Simulation summary

- GdNaCs2Cl6 [Fm-3m], anion: Cl, start: crystal: DFT-r2SCAN ΔE_hydrolysis (to HCl) 0.40 eV per H₂O
- hexagonal GdCl3: r2SCAN+rVV10 ΔE_hydrolysis (to HCl) -0.07 eV per H₂O
- double perovskite ScNaCs2Cl6: r2SCAN+rVV10 ΔE_hydrolysis (to HCl) 0.34 eV per H₂O
- GdNaRb2Cl6 [P21/c], anion: Cl, start: crystal: DFT-r2SCAN ΔE_hydrolysis (to HCl) 0.20 eV per H₂O
- CsTaCl6 [C2/c]: rev-vdW-DF2 ΔE_hydrolysis (to HCl) -0.22 eV per H₂O
- ZrCCl8 [P-1], anion: Cl: r2SCAN+rVV10 ΔE_hydrolysis (to HCl) -0.98 eV per H₂O